Simulation summary

According to HSE06 on r²SCAN geometries, an O atom (bonded to 1 In and 2 Ga; 2.73 Å from the defect) at an O vacancy holding one H (charge -1; as H on metal; the missing O was bonded to 2 In and 2 Ga; nearest metals Ga at 2.0 Å, In at 2.2 Å, In at 2.4 Å, Ga at 2.5 Å and Ga at 3.3 Å) in amorphous ternary oxide containing indium and gallium in a mole ratio of 3 to 1 (remark: such values missed their lab check; a learned potential made the glass; it may ionize in a larger cell; metals trap two of the electrons, and in HSE06 such forms are almost never as stable as charge +1; includes a lasting rearrangement of the glass) has a C_Q(¹⁷O) of 4.23 MHz.

At the r²SCAN+rVV10 level, a N3≡Ga• dangling bond near the SiO2/GaN(1-100) interface (0.7 Å into the GaN from interface 2, total charge 0, reaction: Ga• + H2 → Ga-H + H) (remark: one path at one site in one model; not checked against measurements) shows an IS energy referenced to the separated reactants, neutral dangling bond and gas-phase H2 of -0.02 eV and an asymptotic reaction energy (separated reactants to separated products) of 1.31 eV.